First-principles data

Pt₂VSe₃ (platinum vanadium selenide) [P2₁/m, no. 11] was studied in r2SCAN+rVV10, where its net magnetic moment equals 0.00 μB per atom. Within r2SCAN, Ag₃Al₂F₉ (silver aluminum fluoride) [R3̄c, no. 167] is found to have a volume of 12.1 Å³ per atom. the Rh-Ir-Zn-Sn compound RhIrZnSn [F4̄3m, no. 216] was studied in r2SCAN, where its states at Fermi level with spin-orbit coupling equals 0.50 per eV per atom. VGeSi [P3₂12, no. 153] was studied in r2SCAN, where its states at the Fermi level per eV per atom of its element (V 3d) equals 1.12, its states at the Fermi level per eV per atom of its element (Ge 4s) equals 0.012, its states at the Fermi level per eV per atom of its element (Ge 4p) equals 0.071 and its states at the Fermi level per eV per atom of its element (Si 3p) equals 0.071.